## Mo2CrNiN (space group P4/mmm), at the lattice parameters of Mo2CrPtN
AM05+SOC results
electronic density of states near the Fermi level (within about 0.2 eV): 1.091 states/eV per atom
maximum atom-resolved spin moment: 0.700 Bohr magnetons
magnitude of the largest atomic orbital magnetic moment: 0.011 Bohr magnetons

## Al2TeSe, 2D form
r2SCAN results
calculated minimum direct band gap: 2.496 eV

## Rh2Pt7 (space group P-31m)
HISS results
electronic density of states near the Fermi level (within about 0.2 eV): 1.203 states/eV per atom

## cytosine monohydrate (C4H7N3O2) (space group P2_1/c)
SevenNet-0+D3(BJ) (machine-learned potential) results
enthalpy of formation: -0.31 eV/atom

## Cd4MgSe5 (space group I-4)
LDA results
remark: doubtful: it includes the strain energy of another functional's geometry
enthalpy of formation: -0.66 eV/atom

## NbWRe2Te8 (space group Pmm2)
r2SCAN+rVV10 results
a-axis length: 3.494 Å
cell length b: 14.13 Å
c-axis lattice parameter: 6.281 Å
ρ: 8.943 g/cm3
mean nearest-neighbour (NN) spacing: 2.708 Å

## CoAg3Al3 (space group R3m)
PET-OMat-S (machine-learned potential) results
enthalpy of formation: 0.00 eV/atom

## Nb3Si2 (space group P4/mbm), at 5 GPa
PBEsol results
remark: doubtful: the average over energy may be far from the value at the Fermi level itself, and can even change the other way
electronic density of states near the Fermi level (within about 0.2 eV): 0.692 states/eV per atom

## Si5C (space group P2/m), under biaxial strain of -1.5% in the (001) plane
GFN1-xTB (tight binding) results
electronic density of states near the Fermi level (within about 0.4 eV): 0.171 states/eV per atom
E_strained − E_unstrained: 5.560 meV atom⁻¹
mean in-plane stress σ_∥ (positive = tensile): -3.301 GPa

## SrCd6ZnAg3 (space group Amm2)
r2SCAN+D3(BJ)-ATM results
electronic density of states near the Fermi level (within about 0.4 eV): 0.380 states/eV per atom

## Au4Ag2Cd3 (space group C2/m)
r2SCAN results
lowest zone-centre optic mode frequency (negative when imaginary): 20.97 cm-1

## Co6HfGe4 (space group P-6m2)
vdW-DF2 results
calculated electronic band gap: 0.00 eV

## Mg3La4Ge (space group P4/mmm), (110) biaxial strain, ε_∥ = +1.5%, ε_⊥ = 0
r2SCAN results
mean nearest-neighbour (NN) spacing: 3.322 Å
shortest Mg nearest-neighbour distance: 3.435 Å
maximum distance from Mg to its first-shell neighbors: 4.022 Å

## cubic spinel CoFe2O4
r2SCAN results
remark: doubtful: two programs disagree under PBEsol
total magnetic moment per atom: 1.86 μ_B/atom
expt.: saturation moment per atom 0.529 μB (spinel)

## Cs2NaFeBr6 (space group Fm-3m)
PBEsol results
remark: not the ground state
enthalpy of formation: -1.35 eV/atom

## Na2SeCl2Br4 (space group I4/m)
MACE-MPA-0+D3(BJ) (machine-learned potential) results
volume per atom: 28.7 Å3/atom

## Cd2SeTe, 2D form
LDA results
work function: 4.88 eV

## C12H8AgN5O3 (space group C2), at 1 GPa
HISS results
calculated minimum direct band gap: 3.694 eV

## B1 SnC
r2SCAN results
enthalpy of formation: 1.22 eV/atom

## Cd2Pb4Se3S3 (space group P1)
HSE06 results
calculated minimum direct band gap: 1.824 eV

## WMoPd4 (space group P4/mmm), [001], [110] shear strain component = +3%
MVS results
electronic density of states near the Fermi level (within about 0.2 eV): 0.719 states/eV per atom

## Zr2VFe3 (space group R-3m), parallel spins
r2SCAN results
electronic density of states near the Fermi level (within about 0.2 eV): 0.781 states/eV per atom
spin polarisation of the electronic states near the Fermi level: 8.54 %
maximum atom-resolved spin moment: 1.967 Bohr magnetons

## C2H8N4O3 (space group P2_1/c), at 1 gigapascals
rVV10 results
CBM effective mass: 1.62 m0

## Ba4Zr3O10 (space group I4/mmm), at 4 gigapascals
PBEsol results
volume per atom: 15.0 Å3/atom

## As2SSe2 (space group R-3m), at 2 gigapascals
rev-vdW-DF2 results
volume per atom: 21.3 Å3/atom

## NiGe (space group P6_3/mmc)
LDA results
electronic density of states near the Fermi level (within about 0.2 eV): 0.482 states/eV per atom
mean magnitude of the group velocity on the Fermi surface: 6.747 10⁵ m/s

## Cd7ZnSeTe7 (space group R3m)
MACE-MPA-0 (machine-learned potential) results
lowest zone-centre optic mode frequency (negative when imaginary): 14.04 cm-1

## Ca3ZrTiRuO9 (space group Amm2)
r2SCAN results
ρ: 4.527 g/cm3
mean nearest-neighbour (NN) spacing: 2.054 Å
a-axis length: 3.932 Å
cell length b: 5.583 Å
c-axis lattice parameter: 16.86 Å
average distance from the Ca site to the atoms in its nearest-neighbour shell: 2.775 Å

## Sn2HfS6, sheet
r2SCAN results
E_vac − E_CBM: 5.58 eV

## HgPbTe2 (space group P-4m2)
PBEsol results
enthalpy of formation: -0.07 eV/atom

## WCo12 (space group Im-3)
r2SCAN results
enthalpy of formation: 0.27 eV/atom

## Ca3FeRuO8 (space group R3m), at the lattice parameters of Ba3FeRuO8
HSE06 results
calculated electronic band gap: 0.00 eV